Computed values

## amorphous Al2O3 bearing 7.2 fluorine atoms per square nanometer, surface Al atom (bonded to 2 F and 3 O; 1.6 Å below the adsorbate-free surface's top heavy atom; one of 2 alike) beside reacted BCl3 (split into BCl2 (on O) and Cl (on Al)), adsorbate coverage of 0.90 per nm²
r²SCAN on r²SCAN+rVV10 geometries results
remark: one small patch, and a learned potential made the glass; the surface is metastable, as it has a lower form; other products may be lower
net Bader charge of the aluminum atom in the ground state: 2.52 e
final-state partial charge on Al from Bader analysis, including the charge of the core hole: 2.98 e

## wurtzite AlN (P63mc), vacancy of N next to interstitial H, charge 0, atom: Al with 1 H at 1.64 Å and 3 N at 1.89 to 1.91 Å, 1.6 Å from the defect
r2SCAN results
net Bader charge on Al in the ground state: 2.31 e
change in Al Bader charge relative to the perfect crystal: -0.09 e

## NiAl(110) (clean surface), surface Al atom (bonded to 6 Ni and 3 Al, and to F of the adsorbate; 0.2 Å above the adsorbate-free surface's top heavy atom) beside reacted ClF3 (split into Cl (on Al and Ni) and 3 × F (on Al)), adsorbate coverage of 1.08 per nm²
r²SCAN on r²SCAN+rVV10 geometries results
remark: other products may be lower
net Bader charge of the aluminum atom in the ground state: 1.94 e
final-state partial charge on Al from Bader analysis, including the charge of the core hole: 0.78 e